DFT results

Formula & Space group & Theory & Result \\
\hline
Li2HgO2 & I4/mmm & DFT-r2SCAN & 5d orbital population per Hg atom (occupied states) 9.6; DOS-weighted average of E − E_VBM over occupied Hg 5d states -7.20 eV; 2p orbital population per O atom (occupied states) 5.2; DOS-weighted average of E − E_VBM over occupied O 2p states -1.93 eV \\
hexagonal Mg₃RuPd₂Sn₃ & P6̄2m & DFT-r2SCAN & 5p orbital population per Sn atom (occupied states) 3.1; mean energy of the filled tin 5p states measured from the Fermi level -3.39 eV \\
monoclinic C₃H₁₀NBr & P2₁/m & r2SCAN+rVV10 & 2p orbital population per C atom (occupied states) 3.1; DOS-weighted average of E − E_VBM over occupied C 2p states -5.08 eV; 1s orbital population per H atom (occupied states) 0.6; DOS-weighted average of E − E_VBM over occupied H 1s states -5.27 eV; 2p orbital population per N atom (occupied states) 2.9; DOS-weighted average of E − E_VBM over occupied N 2p states -6.69 eV \\
K2PrCl5 & Pnma & r2SCAN+rVV10 & 3p orbital population per K atom (occupied states) 6.0; DOS-weighted average of E − E_VBM over occupied K 3p states -10.96 eV; 5d orbital population per Pr atom (occupied states) 1.6; 3p orbital population per Cl atom (occupied states) 5.6; DOS-weighted average of E − E_VBM over occupied Cl 3p states -1.07 eV \\
hexagonal Y₅Sn₃Ge & P6₃/mcm & DFT-r2SCAN & 4d orbital population per Y atom (occupied states) 2.0; mean energy of the filled yttrium 4d states measured from the Fermi level -1.84 eV; 5s orbital population per Sn atom (occupied states) 1.4; mean energy of the filled tin 5s states measured from the Fermi level -7.24 eV; 5p orbital population per Sn atom (occupied states) 3.1; mean energy of the filled tin 5p states measured from the Fermi level -1.91 eV \\
triclinic Li₂VF₅·H₂O & P1̄ & r2SCAN+U & 2p orbital population per F atom (occupied states) 5.7; DOS-weighted average of E − E_VBM over occupied F 2p states -4.60 eV \\
monoclinic Mg(H₂SO₄)₂(HSO₄)₂ & P2₁/c & r2SCAN+rVV10 & 1s orbital population per H atom (occupied states) 0.4; DOS-weighted average of E − E_VBM over occupied H 1s states -8.29 eV; 3p orbital population per S atom (occupied states) 1.3; DOS-weighted average of E − E_VBM over occupied S 3p states -6.27 eV; 2p orbital population per O atom (occupied states) 4.9; DOS-weighted average of E − E_VBM over occupied O 2p states -2.90 eV \\
Zr4PTe4 & C2/m & r2SCAN+rVV10 & 4d orbital population per Zr atom (occupied states) 3.1; mean energy of the filled zirconium 4d states measured from the Fermi level -2.95 eV; 3p orbital population per P atom (occupied states) 3.6; mean energy of the filled phosphorus 3p states measured from the Fermi level -4.48 eV; 5s orbital population per Te atom (occupied states) 1.7; mean energy of the filled tellurium 5s states measured from the Fermi level -11.90 eV \\
hexagonal Ti₄GeC₃ & P6₃/mmc & DFT-r2SCAN & 3d orbital population per Ti atom (occupied states) 2.8; mean energy of the filled titanium 3d states measured from the Fermi level -3.10 eV; 4s orbital population per Ge atom (occupied states) 1.5; mean energy of the filled germanium 4s states measured from the Fermi level -8.78 eV; 4p orbital population per Ge atom (occupied states) 2.9; mean energy of the filled germanium 4p states measured from the Fermi level -3.24 eV \\
tetragonal HfTiZnGa & I4̄m2 & DFT-r2SCAN & 4s orbital population per Ga atom (occupied states) 1.2; mean energy of the filled gallium 4s states measured from the Fermi level -6.99 eV; 4p orbital population per Ga atom (occupied states) 2.8; mean energy of the filled gallium 4p states measured from the Fermi level -2.89 eV \\
CsPuTe2 & R-3m & r2SCAN+rVV10 & 5p orbital population per Cs atom (occupied states) 6.0; DOS-weighted average of E − E_VBM over occupied Cs 5p states -9.40 eV; 6d orbital population per Pu atom (occupied states) 2.0; 5f orbital population per Pu atom (occupied states) 5.3; DOS-weighted average of E − E_VBM over occupied Pu 5f states -1.23 eV; 5s orbital population per Te atom (occupied states) 1.7 \\
C2H5N9Te & P21/c & r2SCAN+rVV10 & 2p orbital population per C atom (occupied states) 3.2; DOS-weighted average of E − E_VBM over occupied C 2p states -4.43 eV; 1s orbital population per H atom (occupied states) 0.7; DOS-weighted average of E − E_VBM over occupied H 1s states -5.01 eV; 2p orbital population per N atom (occupied states) 3.1; DOS-weighted average of E − E_VBM over occupied N 2p states -4.75 eV \\
monoclinic Cs₂CrPu₂Se₆ & C2/m & r2SCAN+rVV10 & 5p orbital population per Cs atom (occupied states) 6.0; mean energy of the filled cesium 5p states measured from the Fermi level -9.12 eV; 3d orbital population per Cr atom (occupied states) 4.7; mean energy of the filled chromium 3d states measured from the Fermi level -2.38 eV; 6d orbital population per Pu atom (occupied states) 2.2; 5f orbital population per Pu atom (occupied states) 5.2 \\
Ba3Zn2Sb2As2 & C2/m & r2SCAN+rVV10 & 5p orbital population per Sb atom (occupied states) 4.4; mean energy of the filled antimony 5p states measured from the Fermi level -2.30 eV; 4s orbital population per As atom (occupied states) 1.8; mean energy of the filled arsenic 4s states measured from the Fermi level -10.45 eV; 4p orbital population per As atom (occupied states) 4.8; mean energy of the filled arsenic 4p states measured from the Fermi level -2.24 eV \\
rhombohedral KSn₂(PO₄)₃ & R3̄c & DFT-r2SCAN & 3p orbital population per K atom (occupied states) 6.0; DOS-weighted average of E − E_VBM over occupied K 3p states -10.82 eV; 5s orbital population per Sn atom (occupied states) 0.6; DOS-weighted average of E − E_VBM over occupied Sn 5s states -8.55 eV; 5p orbital population per Sn atom (occupied states) 0.9; DOS-weighted average of E − E_VBM over occupied Sn 5p states -5.87 eV \\
K3ErSi3O8(OH)2 & Pnma & DFT-r2SCAN & 3p orbital population per K atom (occupied states) 6.0; DOS-weighted average of E − E_VBM over occupied K 3p states -11.35 eV; 5d orbital population per Er atom (occupied states) 1.2; DOS-weighted average of E − E_VBM over occupied Er 5d states -2.30 eV; 1s orbital population per H atom (occupied states) 0.4; DOS-weighted average of E − E_VBM over occupied H 1s states -6.24 eV \\
CsNaUCl6 & P-31c & r2SCAN+U & 5p orbital population per Cs atom (occupied states) 6.0; DOS-weighted average of E − E_VBM over occupied Cs 5p states -7.08 eV; 6d orbital population per U atom (occupied states) 2.1; 5f orbital population per U atom (occupied states) 2.7; DOS-weighted average of E − E_VBM over occupied U 5f states -0.76 eV; 3p orbital population per Cl atom (occupied states) 5.5 \\
monoclinic Au₆Ge₂Sb & C2/m & DFT-r2SCAN & 5s orbital population per Sb atom (occupied states) 1.8; mean energy of the filled antimony 5s states measured from the Fermi level -9.41 eV; 5p orbital population per Sb atom (occupied states) 3.3; mean energy of the filled antimony 5p states measured from the Fermi level -3.95 eV \\
cubic ZrRhAs & F4̄3m & DFT-r2SCAN & 4d orbital population per Zr atom (occupied states) 2.9; DOS-weighted average of E − E_VBM over occupied Zr 4d states -2.32 eV; 4d orbital population per Rh atom (occupied states) 8.3; DOS-weighted average of E − E_VBM over occupied Rh 4d states -2.80 eV; 4s orbital population per As atom (occupied states) 1.6; DOS-weighted average of E − E_VBM over occupied As 4s states -11.39 eV \\
orthorhombic La₇Co₂Zn₂ & Cmmm & DFT-r2SCAN & 3d orbital population per Zn atom (occupied states) 10; mean energy of the filled zinc 3d states measured from the Fermi level -7.01 eV \\
BaNiIn & C2/m & DFT-r2SCAN & 5p orbital population per Ba atom (occupied states) 6.0; mean energy of the filled barium 5p states measured from the Fermi level -13.87 eV; 3d orbital population per Ni atom (occupied states) 9.0; mean energy of the filled nickel 3d states measured from the Fermi level -1.49 eV; 5s orbital population per In atom (occupied states) 1.6; mean energy of the filled indium 5s states measured from the Fermi level -5.40 eV \\
BaNiCr2O8 & R-3 & r2SCAN+U & 5p orbital population per Ba atom (occupied states) 5.9; DOS-weighted average of E − E_VBM over occupied Ba 5p states -10.64 eV; 3d orbital population per Ni atom (occupied states) 8.1; DOS-weighted average of E − E_VBM over occupied Ni 3d states -2.32 eV; 3d orbital population per Cr atom (occupied states) 3.9; DOS-weighted average of E − E_VBM over occupied Cr 3d states -3.93 eV \\
monoclinic C₁₃H₉N₅O₅Zn & C2/c & r2SCAN+rVV10 & 3d orbital population per Zn atom (occupied states) 10; DOS-weighted average of E − E_VBM over occupied Zn 3d states -4.30 eV; 2p orbital population per C atom (occupied states) 2.7; DOS-weighted average of E − E_VBM over occupied C 2p states -5.08 eV; 2p orbital population per O atom (occupied states) 4.6; DOS-weighted average of E − E_VBM over occupied O 2p states -3.26 eV \\
hexagonal BaAlSn & P6₃/mmc & DFT-r2SCAN & 5p orbital population per Sn atom (occupied states) 3.4; mean energy of the filled tin 5p states measured from the Fermi level -2.46 eV \\